According to r2SCAN+rVV10, tetragonal UOBr3 (No. 136) (at 300 kelvin) has a lattice thermal conductivity along the c axis of 5.0 W/mK.